Crystal	Symmetry	Method	Magnetization M [μB per atom]
B33 NiHf	-	r2SCAN meta-GGA	0.0
Mn₇C₃	No. 62	r2SCAN meta-GGA	0.0
HfYN₂F	No. 164	r2SCAN meta-GGA	0.0
InAuTa₆	No. 123	r2SCAN meta-GGA	0.0